Computed values

Compound  System  Functional  Remark  Result
interstitial H near the SiO2/Si0.5Ge0.5(001) interface, with the Si0.5Ge0.5 strained to Si  0.6 Å into the amorphous SiO2 from interface 1, bonded to 2 Si at charge +1, bonded to 1 Si at charge -1  DFT-HSE06  one site in one model; a metastable level; its rebonding leaves an atom further out short of a bond; this method missed its lab check  thermodynamic transition level ε(0/-1) relative to the valence band maximum of amorphous SiO2 4.11 eV; separation between the amorphous SiO2 conduction-band edge and the 0/-1 trap level, EC − Et 3.36 eV
an O vacancy near the interface of SiO2 on GaN(1-100)  3.9 Å into the amorphous SiO2 from interface 1, at a site bonded to 2 Si  DFT-HSE06  one site in one model; a metastable level; this method missed its lab check  thermodynamic transition level ε(+1/0) relative to the valence band maximum of amorphous SiO2 1.38 eV; separation between the amorphous SiO2 conduction-band edge and the +1/0 trap level, EC − Et 6.09 eV